First-principles data

Q: What does r2SCAN give for Hf2Te3 (R-3) (face: (0 0 1), rich: Te)?
A: The γ_(001) (most stable termination, Te-rich limit) is 0.01 J m-2 and the work function of the most stable (001) termination in the Te-rich limit is 4.63 eV.